ωB97M-V//ωB97X-D3(BJ) predicts that the gas-phase dissociative ionization e⁻ + tBuCOOH → (CH3)3CCO + OH⁺ + 2 e⁻ (parent molecule: pivalic acid) has a 0 K thermochemical limit for the reaction of 17.60 eV. PBE0-D3(BJ)//ωB97X-D3(BJ) gives the gas-phase dissociative ionization e⁻ + AlI3 → AlI2⁺ + I + 2 e⁻ (remark: not checked against measurements) a 0 K thermochemical limit for the reaction of 10.56 eV. r²SCAN-D4//ωB97X-D3(BJ) gives the gas-phase electron-impact dissociative ionization Ag(PH3) + e⁻ → Ag⁺ + PH3 + 2e⁻ (remark: not checked against measurements) a 0 K thermochemical limit for the reaction of 8.11 eV. ωB97M-V//ωB97X-D3(BJ) predicts that the gas-phase ion-pair dissociation e⁻ + SiHClI2 → SiHClI⁺ + I⁻ + e⁻ (remark: not checked against measurements) has a 0 K thermochemical limit for the reaction of 7.59 eV. r²SCAN-D4//ωB97X-D3(BJ) gives the gas-phase dissociative ionization e⁻ + GaMe(NHMe) → Ga(NHMe)⁺ + CH3 + 2 e⁻ (remark: not checked against measurements) a 0 K thermochemical limit for the reaction of 8.91 eV. B2GP-PLYP-D3(BJ)//ωB97X-D3(BJ) predicts that the gas-phase dissociative electron attachment e⁻ + HfCl(OH)3 → HfCl(OH)2⁻ + OH (remark: not checked against measurements) has a 0 K thermochemical limit for the reaction of 4.95 eV. PBE0-D3(BJ)//ωB97X-D3(BJ) predicts that electron-impact dissociative attachment of MoO2ClBr gas forming MoOClBr and O⁻ (remark: not checked against measurements) has a 0 K thermochemical limit for the reaction of 4.48 eV. r²SCAN-D4//ωB97X-D3(BJ) predicts that the gas-phase electron-impact dissociative ionization OsOF2 + e⁻ → O⁺ + OsF2 + 2e⁻ (remark: not checked against measurements) has a 0 K thermochemical limit for the reaction of 19.57 eV. PBE0-D3(BJ)//ωB97X-D3(BJ) gives the gas-phase dissociative electron attachment e⁻ + TeH(NHMe) → TeH⁻ + NHMe (remark: not checked against measurements) a 0 K thermochemical limit for the reaction of -0.16 eV. r²SCAN-D4//ωB97X-D3(BJ) predicts that the gas-phase dissociative electron attachment e⁻ + HfCl4(OMe2) → HfCl4⁻ + Me2O (remark: not checked against measurements) has a 0 K thermochemical limit for the reaction of -0.42 eV. PBE0-D3(BJ)//ωB97X-D3(BJ) gives the gas-phase dissociative ionization e⁻ + TaCl4(SMe) → TaCl4⁺ + SMe + 2 e⁻ (remark: not checked against measurements) a 0 K thermochemical limit for the reaction of 9.87 eV. B2GP-PLYP-D3(BJ)//ωB97X-D3(BJ) gives the gas-phase dissociative electron attachment e⁻ + Ge(OH)(Me-amd) → Ge(Me-amd)⁻ (rearranged) + OH (Me-amd: N,N'-dimethylacetamidinato) (remark: not checked against measurements) a 0 K thermochemical limit for the reaction of 4.17 eV. ωB97M-V//ωB97X-D3(BJ) gives the gas-phase electron-impact dissociative ionization AlF(OH) + e⁻ → F⁺ + Al(OH) + 2e⁻ (remark: not checked against measurements) a 0 K thermochemical limit for the reaction of 21.85 eV. B2GP-PLYP-D3(BJ)//ωB97X-D3(BJ) gives the gas-phase ion-pair formation e⁻ + ZnMe(OCH2CF3) → ZnMe⁺ + OCH2CF3⁻ + e⁻ (remark: not checked against measurements) a 0 K thermochemical limit for the reaction of 8.78 eV. B2GP-PLYP-D3(BJ)//ωB97X-D3(BJ) gives the gas-phase dissociative ionization e⁻ + GaMeEt → GaEt⁺ + CH3 + 2 e⁻ (remark: not checked against measurements) a 0 K thermochemical limit for the reaction of 8.77 eV. B2GP-PLYP-D3(BJ)//ωB97X-D3(BJ) gives the gas-phase ion-pair formation e⁻ + RuMeCl3 → RuMeCl2⁺ + Cl⁻ + e⁻ (remark: not checked against measurements; a ground state's spin is unsure) a 0 K thermochemical limit for the reaction of 8.22 eV. PBE0-D3(BJ)//ωB97X-D3(BJ) gives the gas-phase DEA channel HfCl3(OAc) + e⁻ → HfCl3⁻ + OAc (remark: not checked against measurements) a 0 K thermochemical limit for the reaction of 4.26 eV. B2GP-PLYP-D3(BJ)//ωB97X-D3(BJ) predicts that F-atom loss on electron ionization of gaseous TaF5(OH2) (products: TaF4(OH2)⁺ + F + 2 e⁻) (remark: not checked against measurements) has a 0 K thermochemical limit for the reaction of 12.84 eV. ωB97M-V//ωB97X-D3(BJ) gives e + Co(CO) → CO+ + Co- + e (ion-pair production, gas phase) (remark: not checked against measurements; spin-contaminated) a 0 K thermochemical limit for the reaction of 14.21 eV. r²SCAN-D4//ωB97X-D3(BJ) predicts that the gas-phase dissociative electron attachment e⁻ + TaF5(SMe2) → TaF4(SMe2)⁻ (as loosely held pieces) + F (remark: not checked against measurements) has a 0 K thermochemical limit for the reaction of 5.13 eV. ωB97M-V//ωB97X-D3(BJ) predicts that the gas-phase dissociative electron attachment e⁻ + LaS → La + S⁻ (remark: not checked against measurements; includes a large, rough spin-orbit shift; an atom's spin-orbit lowering may be too small) has a 0 K thermochemical limit for the reaction of 3.48 eV. r²SCAN-D4//ωB97X-D3(BJ) predicts that Cl-atom loss on electron ionization of gaseous ZnClBr (products: ZnBr⁺ + Cl + 2 e⁻) (remark: not checked against measurements) has a 0 K thermochemical limit for the reaction of 13.21 eV. PBE0-D3(BJ)//ωB97X-D3(BJ) gives electron-impact dissociative attachment of AsHF gas forming AsF and H⁻ (remark: not checked against measurements) a 0 K thermochemical limit for the reaction of 2.14 eV. CCSD(T)//ωB97X-D3(BJ) predicts that the gas-phase ion-pair formation e⁻ + HfH(NMe2) → Hf(NMe2)⁺ + H⁻ + e⁻ (remark: not checked against measurements; the spin-orbit correction may lower a closed shell slightly too much; spin-contaminated) has a 0 K thermochemical limit for the reaction of 8.16 eV.